Simulation summary

1. BaSnRuO5 (#160): hybrid DFT (HSE06) E_form -1.8 eV atom⁻¹
2. BaLa2MnO6 (#4): r²SCAN+U density ρ 6.49 g/cm³, signed distance to the hull of all other phases (positive above) 73 meV atom⁻¹